Calculated properties

We ran RPBE on CuAl<sub>2</sub> (θ phase) (211) twin boundary with In on Cu sites (one solute atom per 0.74 nm²) (remark: not checked against measurements; a lower, rearranged form isn't counted) and found that its energy of the solute at its most stable segregation site minus that on a substitutional site in bulk CuAl<sub>2</sub> is -0.34 eV.
We ran r2SCAN+rVV10 on a surface O atom (bonded to H and 2 Ga; donating an H bond to Cl; 0.9 Å above the adsorbate-free surface's top heavy atom) beside reacted HCl (split into Cl (on Ga) and H (on O)) on clean β-Ga<sub>2</sub>O<sub>3</sub>(010) surface (coverage 0.73 per nm²) (remark: the surface is metastable, as it has a lower form; other products may be lower) and found that its O–H bond length is 0.98 Å, its shortest O–Ga bond is 1.92 Å, its longest O–Ga bond length is 1.95 Å and its hydrogen-bond distance from the donated H to the Cl acceptor is 2.19 Å.
We ran r2SCAN+rVV10 on one Ne atom in amorphous GeS2 (at one cell's lowest site, centred 3.33 Å from the nearest atom of the undisturbed glass, closest contact Ne to S 3.34 Å, at rest) (remark: a learned potential made the glass) and found that its Bader effective charge of neon is -0.02 e, its maximum atomic displacement of the glass is 0.02 Å and its host strain energy is 0.00 eV.
When Y-doped monoclinic ZrO<sub>2</sub> (P21/c) with Y on 12.5% of cation sites and charge-compensating vacancies on 3.12% of O sites (clamped to the polar phase's (001) plane at 0% biaxial strain, in its own lowest orientation, one quasi-random Zr28Y4O62 cell) is calculated with DFT-r2SCAN (remark: not checked against measurements), the minimum pseudocubic lattice parameter is 5.112 Å, the intermediate pseudocubic lattice parameter is 5.298 Å and the max(a<sub>pc</sub>, b<sub>pc</sub>, c<sub>pc</sub>) is 5.347 Å.
When the aqueous cleavage of the In-O bond of In(OH)2(H2O)-OSn(OH)3 (a cluster model of an oxide of In, Ga, Zn or Sn, such as IGZO or ITO) by F⁻ (3 further explicit waters, etchant at 1 mol/L, a path on which the metal first binds the new group) is calculated with PBE0-D3(BJ)/SMD//B3LYP-D4 (remark: this method missed its lab check; includes the metal's uptake of water; the metal may hold too few waters; forms with a further bridge, which can be much lower, were left out), the Gibbs free energy of the first transition state (In-F bond formation) relative to the separated reactants at 25 °C is -42.6 kJ mol⁻¹ and the Gibbs free energy of the intermediate (bond intact, new non-water ligand on the metal) relative to the separated reactants at 25 °C is -80.7 kJ mol⁻¹.
We ran ωB97X-D3(BJ) on the gas-phase ligand-exchange reaction VOCl<sub>3</sub> + SiH<sub>2</sub>Cl<sub>2</sub> → VH(O)Cl<sub>2</sub> + SiHCl<sub>3</sub> and found that its V-H distance (new bond, first product) is 1.59 Å, its BO_Mayer(V–H) of the new bond in product 1 is 0.93, its net atomic charge of V in the first product by Hirshfeld partitioning is 0.46 e, its length of the new silicon–chlorine bond in the second reaction product is 2.03 Å, its MBO of the newly formed Si–Cl bond in product 2 is 1.22 and its Hirshfeld partial charge q(Si) in the second product is 0.35 e.
When the aqueous cleavage of the Ge-Ge bond of Ge(GeH3)(OH)2-GeH3 (a cluster model of germanium) by OH⁻ (no further explicit waters, etchant at 1 mol/L, associative path) is calculated with ωB97M-V/SMD//B3LYP-D4 (remark: this method missed its lab check; with so few waters the barrier may be far off; ωB97M-V's barriers for Ge and SiGe are far above those from measured etch rates), the effective activation Gibbs energy at 25 °C (maximum rise above the lowest preceding minimum, reactants included) is 49.6 kJ mol⁻¹, the log10(k<sub>Eyring</sub>/s⁻¹) per bond at 25 °C with 1 mol/L etchant is 4.1 and the Eyring log(k<sub>2</sub>/M⁻¹ s⁻¹) per bond at 25 °C and infinite dilution is 8.1.
When Mo substituting for one Ta atom at a depth of 4.2 Å in Si-terminated TaSi<sub>2</sub>(10-12) is calculated with rev-vdW-DF2, the shortest Mo–Ta distance is 3.21 Å.
When a short-circuited capacitor of tetragonal P4mm PbZr<sub>0.5</sub>Ti<sub>0.5</sub>O<sub>3</sub>(001) with Ir-terminated IrAl(001) electrodes (16 cation planes thick, ending in (Zr,Ti)O2 below and PbO above, ordered alloy, CsCl-type IrAl strained to fit the film, abrupt single-domain model, polarized toward the top interface) is calculated with r2SCAN+rVV10 (remark: the same calculation in HSE06 missed its lab check; the electrode is strained by up to 5.7%; sensitive to the k-mesh), the electron injection barrier at the electrode from which the polarization points away is 1.30 eV, the φ<sub>Bn</sub> at the interface where P points from the film into the electrode is 1.22 eV, the hole injection barrier at the electrode from which the polarization points away is 1.50 eV and the Schottky barrier for holes Φ<sub>Bp</sub> (P toward the contact) is 1.58 eV.
We ran G0W0 from r2SCAN + r2SCAN relaxation energies on substitutional Ir on the Ga site in GaAl<sub>3</sub>P<sub>4</sub> in P-43m (an ordered alloy) (remark: spin-orbit coupling matters here, and is left out; less sure for a partly filled d or f shell; not converged with the cell's size; not checked against measurements) and found that its trap level E<sub>t</sub> − E<sub>v</sub> (+2/+1) is 0.42 eV.
When the reaction Pt(CH3)2(cod)(g) + 10 HCOOH(g) → Pt(s) + 20 CO(g) + 19 H2(g) (cod: 1,5-cyclooctadiene) is calculated with RPBE//rev-vdW-DF2 (remark: this method missed its lab check, putting depositions too far uphill), the reaction energy without zero-point or thermal corrections is 21.76 eV, the reaction free energy at 200 °C with each gas at 1 bar is -1.48 eV, the reaction free energy at 300 °C with each gas at 1 bar is -5.32 eV and the reaction free energy at 400 °C with each gas at 1 bar is -9.20 eV.
When a B atom (in B2H6; bonded to 4 H) of reacted B2H6 (rearranged) on fluorinated w-ZnO(10-10), 11.9 F nm⁻² (coverage 0.75 per nm²) is calculated with r2SCAN+rVV10 (remark: the surface is metastable, as it has a lower form; other products may be lower), the shortest B–H bond is 1.19 Å, the longest B–H bond length is 1.30 Å and the height along the surface normal, measured from the adsorbate-free slab's topmost heavy atom is 0.4 Å.
We ran ωB97M(2) with measured sublimation enthalpies on the reaction Ir(C2H4)2(acac)(g) + 7/2 O2(g) → Ir(s) + 9 CO(g) + 15/2 H2(g) (acac: acetylacetonate) (remark: the same calculation in ωB97M-V missed its lab check) and found that its enthalpy change of the reaction at 298 K is -6.82 eV.
We ran DD-PBE0 on HSE06 geometries on substitutional W on the Hf site adjacent to substitutional Lu on the Hf site in baddeleyite-type HfO<sub>2</sub> (charge -1, spin 1, about C1 symmetry) and found that its spin population summed over all Hf atoms is 0.07 electrons, its spin population summed over all Lu atoms is 0.00 electrons, its spin population summed over all O atoms is 0.44 electrons and its spin population summed over all W atoms is 1.50 electrons.
When aqueous-phase OH⁻ attack cleaving the Nb–N linkage of the NbO(OH)2-NHNbO(OH)2 cluster representing an oxidized niobium nitride surface (3 further explicit waters, etchant at 1 mol/L, hydrolysis) is calculated with LC-ωPBE-D3(BJ)/SMD//B3LYP-D4 (remark: this method missed its lab check; the change with temperature is unreliable; the metal has fewer neighbors than in many solids, so may react far more easily than its film; the metal may hold too few waters; ωB97M-V's barriers on metals are below measured ones; forms with a further bridge, which can be much lower, were left out), the log10(k<sub>Eyring</sub>/s⁻¹) per bond at 80 °C with 1 mol/L etchant is 9.0.
We ran PBEsol ΔSCF on r2SCAN+rVV10 geometries on a surface Zr atom (bonded to 6 O, and to Cl of the adsorbate; 1.5 Å below the adsorbate-free surface's top heavy atom; one of 2 alike) beside intact adsorbed MoOCl4 on surface-hydroxylated m-ZrO<sub>2</sub>(-111) (4.5 OH_br/nm²) (coverage 0.75 per nm²) (remark: its lab check passed, but had no case like this; a bond of the surface opens; less sure for a transition metal in a compound) and found that its Zr 3d5/2 binding energy shift relative to the substrate peak is 0.07 eV.